DFT results

compound  case  functional  remark  Ni 2p3/2 binding energy shift relative to the substrate peak [eV]
pristine NiSi(010) in the Pnma setting with b as the smallest lattice parameter  surface Ni atom (bonded to 4 Si, and to N and Ta of the adsorbate; 0.4 Å above the adsorbate-free surface's top heavy atom) beside reacted Ta(NMe2)5 (split into C8H24N4Ta (on Ni and Si) and C2H6N (on Ni and Si)), coverage 0.44 × 10¹⁴ cm⁻²  PBEsol ΔSCF on r²SCAN+rVV10 geometries  its lab check passed, but had no case like this; the thin slab distorts; the surface is metastable, as it has a lower form; other products may be lower  -0.53